DFT results

SrCa2SbO6 in R-3, rhombohedral by DFT-HSE06 -> calculated least direct gap 0.58 eV
Rb2TlBi in P2_1/m, monoclinic by DFT-HSE06 -> calculated least direct gap 0.63 eV, calculated band gap with spin-orbit coupling 0.24 eV, calculated least direct gap with spin-orbit coupling 0.24 eV
CsKRuO4 in P2_1/m, monoclinic by DFT-r2SCAN -> calculated least direct gap 1.38 eV
KEu(SO4)2·H2O in P2_1/c, monoclinic by DFT-HSE06 -> calculated least direct gap 2.93 eV